Simulation summary

DFT (r²SCAN+U) predicts that NaV2O4 (C2/c, #15) (start: r²SCAN+U) has a band gap of the r2SCAN+U starting point for G0W0 of 0.49 eV.